When the dissociation of SiHOC(CF3)(CHC(CF3)(O))* into hfac* and SiH* on the Ir(100) surface (hfac: hexafluoroacetylacetonate) is calculated with optB88-vdW//rev-vdW-DF2 (remark: the same calculation in rev-vdW-DF2 missed its lab check), the activation energy from the adsorbed reactant is 0.45 eV.
We ran rev-vdW-DF2 on the reaction AlH3(N(CH3)3)* → AlH2(N(CH3)3)* + H* on Ru(0001) precovered with 3.1 Me-amd per nm² (1.59 nm² cell, Me-amd: N,N'-dimethylacetamidinate) (remark: this method missed its lab check on clean surfaces' barriers) and found that its activation energy from the adsorbed reactant is 0.16 eV and its E_TS − E(gas-phase reactant) is -2.08 eV.